Formula, Space group, System, Functional, Result
BiSc3Se2Te4, -, free-standing 2D crystal, PBEsol0, computed bandgap energy 2.01 eV
monoclinic ordered Sb2S1.5Te1.5, Cm, -, PBE+D3(BJ), atomic volume 27.5 Å³/atom